{"compound": "YSc4Al3N8", "space_group": "R3m", "system": "substitutional arsenic on the nitrogen site (AsN) (site 7 of 8), 12.5% As doping", "method": "LDA", "calculated energy gap between occupied and unoccupied states [eV]": 0.000}
{"compound": "Sb4SSeTe4", "space_group": "R3m", "system": "neutral Se interstitial, 40-atom cell", "method": "HSE06+D3(BJ)", "calculated energy gap between occupied and unoccupied states [eV]": 0.000}
{"compound": "monoclinic LiBaPO4", "system": "substitutional silicon on the phosphorus site (SiP), site fraction 1/6", "method": "DD-RSH-CAM", "calculated energy gap between occupied and unoccupied states [eV]": 5.252, "total spin magnetic moment of the cell [Bohr magnetons]": 1, "largest atomic spin magnetic moment [Bohr magnetons]": 0.558}
{"compound": "InAl6Sb7", "space_group": "R3m", "system": "neutral Al vacancy (site 6 of 6), 42-atom cell", "method": "HSE06", "calculated energy gap between occupied and unoccupied states [eV]": 0.000}